Sc4Ru7Ge6 (Im-3m) by DFT (r2SCAN) → absorption cross section per unit volume of a small sphere in water from 400 to 700 nm 11 μm²/μm³, absorption cross section per unit volume of a small sphere in water from 700 to 1350 nm 4.6 μm²/μm³
Y4CuZn2Ga (R-3m) by DFT (r2SCAN) → absorption cross section per unit volume of a small sphere in water from 400 to 700 nm 15 μm²/μm³, absorption cross section per unit volume of a small sphere in water from 700 to 1350 nm 7.5 μm²/μm³
Ni2IrZn8 (C2/m) by DFT (r2SCAN) → absorption cross section per unit volume of a small sphere in water from 400 to 700 nm 16 μm²/μm³, absorption cross section per unit volume of a small sphere in water from 700 to 1350 nm 5.1 μm²/μm³
HfIr6Ga5 (Immm) by DFT (r2SCAN) → absorption cross section per unit volume of a small sphere in water from 400 to 700 nm 14 μm²/μm³, absorption cross section per unit volume of a small sphere in water from 700 to 1350 nm 4.8 μm²/μm³
Ni2ZnB (C2/m) by DFT (r2SCAN) → absorption cross section per unit volume of a small sphere in water from 400 to 700 nm 17 μm²/μm³, absorption cross section per unit volume of a small sphere in water from 700 to 1350 nm 6.7 μm²/μm³
BaMgCuAs2 (I-4m2) by DFT (r2SCAN) → absorption cross section per unit volume of a small sphere in water from 400 to 700 nm 9.5 μm²/μm³, absorption cross section per unit volume of a small sphere in water from 700 to 1350 nm 14 μm²/μm³
Hf2CrZn (P4/mmm) by DFT (r2SCAN) → absorption cross section per unit volume of a small sphere in water from 400 to 700 nm 11 μm²/μm³, absorption cross section per unit volume of a small sphere in water from 700 to 1350 nm 4.6 μm²/μm³
Y3Mg3C (Fd-3m) by DFT (r2SCAN) → absorption cross section per unit volume of a small sphere in water from 400 to 700 nm 24 μm²/μm³, absorption cross section per unit volume of a small sphere in water from 700 to 1350 nm 5.6 μm²/μm³